DFT results

With HSE06 with spin–orbit coupling, we obtain for the Hg0.125Zn0.875S0.5625Te0.4375/Hg0.5Mg0.5S0.625Te0.375 heterojunction, (001) orientation, at the in-plane lattice constant of InP a CBM of Hg0.5Mg0.5S0.625Te0.375 relative to Hg0.125Zn0.875S0.5625Te0.4375 of -0.618 eV, a VBM of Hg0.125Zn0.875S0.5625Te0.4375 relative to Hg0.5Mg0.5S0.625Te0.375 of 0.023 eV, a computed band gap of Hg0.125Zn0.875S0.5625Te0.4375 of 1.730 eV and a computed band gap of Hg0.5Mg0.5S0.625Te0.375 of 1.134 eV.

With HSE06 with spin–orbit coupling, we obtain for Zn0.0625Cd0.9375S/MgS0.25Se0.5625Te0.1875 on InP(001) a CBM of MgS0.25Se0.5625Te0.1875 relative to Zn0.0625Cd0.9375S of 1.164 eV, a VBM of Zn0.0625Cd0.9375S relative to MgS0.25Se0.5625Te0.1875 of -0.319 eV, a computed band gap of Zn0.0625Cd0.9375S of 2.104 eV and a computed band gap of MgS0.25Se0.5625Te0.1875 of 2.949 eV.